Calculated properties

With HSE12s, we obtain for the (110) face of GeHfRu2 in Fm-3m (6.6 Å thick layer) a calculated band gap of 0.0 eV.
With HISS+SOC, we obtain for the (100) face of Pb4Se3Te in Imm2 (12.4 Å thick layer) a calculated band gap of 0.8 eV.
With HSEsol, we obtain for Bi2Cs2MgSr in P-4m2 a calculated band gap of 1.0 eV.
Calculations on Cs3S2Se2Ta in Fmm2 with DD-r2SCANH yield a calculated band gap of 4.4 eV.